Computed values

Formula, Functional, Remark, log10 of the high-pressure-limit unimolecular rate constant k∞ in s⁻¹ at 200 °C, log10 of the high-pressure-limit unimolecular rate constant k∞ in s⁻¹ at 300 °C, log10 of the high-pressure-limit unimolecular rate constant k∞ in s⁻¹ at 400 °C
gas-phase reaction BCl2(OtBu) → BCl2(OH) + Me2C=CH2, transition-state theory on ωB97M-V//PBE0-D3(BJ), not checked against measurements, -7.0, -3.2, -0.6
gas-phase reaction Y(NHMe)3 → YH(NHMe)2 + HN=CH2, transition-state theory on ωB97M-V//PBE0-D3(BJ), not checked against measurements; the saddle lies below the separated products, -3.9, -0.1, 2.6
gas-phase reaction Pb(NEt2)4 → Pb(NHEt)(NEt2)3 + C2H4, transition-state theory on r2SCAN-D4//PBE0-D3(BJ), not checked against measurements, -9.2, -5.3, -2.5
gas-phase reaction SbH2(OiPr) → SbH2(OH) + propene, transition-state theory on r2SCAN-D4//PBE0-D3(BJ), not checked against measurements, -11.2, -6.8, -3.7
the gas-phase reaction PH2Cl → PH + HCl, transition-state theory on PBE0-D3(BJ)//ωB97M-V, not checked against measurements; the products need a change of spin, -17.8, -12.2, -8.2
the gas-phase reaction TaCl4(OEt) → TaCl4(OH) + C2H4, transition-state theory on ωB97M(2)//PBE0-D3(BJ), not checked against measurements, -7.7, -3.9, -1.2
gas-phase reaction AsH2(NEtMe) → AsH3 + MeN=CHMe, transition-state theory on PBE0-D3(BJ)//ωB97M-V, not checked against measurements, -14.4, -9.6, -6.1
gas-phase reaction Ti(OMe)3(OEt) → TiH(OMe)3 + MeCHO, transition-state theory on r2SCAN-D4//PBE0-D3(BJ), not checked against measurements; the saddle lies below the separated products, -10.0, -5.9, -2.9
the gas-phase reaction ZnH(SMe) → Zn + MeSH, transition-state theory on r2SCAN-D4//PBE0-D3(BJ), not checked against measurements, -12.8, -8.2, -5.0
gas-phase reaction InMe2(NEt2) → InHMe2 + EtN=CHMe, transition-state theory on ωB97M(2)//PBE0-D3(BJ), not checked against measurements, -1.3, 1.3, 3.1
gas-phase reaction Sn(NiPr2)4 → SnH(NiPr2)3 + iPrN=CMe2, transition-state theory on r2SCAN-D4//PBE0-D3(BJ), not checked against measurements, -11.0, -6.7, -3.7
gas-phase reaction Zr(iBu)4 → ZrH(iBu)3 + Me2C=CH2, transition-state theory on r2SCAN-D4//PBE0-D3(BJ), not checked against measurements; the saddle lies below the separated products, 2.5, 4.4, 5.7
gas-phase reaction Zr(NMe2)3(OtBu) → Zr(NMe2)3(OH) + Me2C=CH2, transition-state theory on ωB97M(2)//PBE0-D3(BJ), not checked against measurements, -15.1, -10.0, -6.5
gas-phase reaction GaCl2(NiPr2) → GaCl2(NHiPr) + propene, transition-state theory on ωB97M(2)//PBE0-D3(BJ), not checked against measurements, -19.4, -13.6, -9.5
gas-phase reaction InMe2(NEt2) → InMe2(NHEt) + C2H4, transition-state theory on CCSD(T)//PBE0-D3(BJ), not checked against measurements, -15.5, -10.4, -6.8
gas-phase reaction Ti(tBu)Cl3 → TiHCl3 + Me2C=CH2, transition-state theory on r2SCAN-D4//PBE0-D3(BJ), not checked against measurements; the saddle lies below the separated products, -2.0, 0.7, 2.6
gas-phase reaction InEt → InH + C2H4, transition-state theory on PBE0-D3(BJ), not checked against measurements; the saddle lies below the separated products, 1.5, 3.5, 4.9
gas-phase reaction SnCl3(NiPr2) → SnHCl3 + iPrN=CMe2, transition-state theory on PBE0-D3(BJ), not checked against measurements, -9.4, -5.4, -2.6
gas-phase reaction Pb(OEt)4 → Pb(OH)(OEt)3 + C2H4, transition-state theory on ωB97M-V, not checked against measurements, -13.5, -8.7, -5.3
gas-phase reaction SnMe3(iPr) → SnHMe3 + propene, transition-state theory on CCSD(T)//PBE0-D3(BJ), not checked against measurements, -23.6, -17.1, -12.5
the gas-phase reaction GaEt3 → GaHEt2 + C2H4, transition-state theory on PBE0-D3(BJ), not checked against measurements, -3.0, -0.2, 1.8
gas-phase reaction Be(NMe2)2 → BeH(NMe2) + MeN=CH2, transition-state theory on ωB97M-V//PBE0-D3(BJ), not checked against measurements; the saddle lies below the separated products, -5.2, -1.8, 0.5
the gas-phase reaction GaMe2(NEtMe) → GaMe2(NHMe) + C2H4, transition-state theory on ωB97M-V//PBE0-D3(BJ), not checked against measurements, -18.2, -12.6, -8.7
the gas-phase reaction Mo(O)HBr2 → MoOBr + HBr, transition-state theory on ωB97M-V//PBE0-D3(BJ), not checked against measurements; the saddle lies below the separated products; the products need a change of spin, -9.6, -5.1, -2.3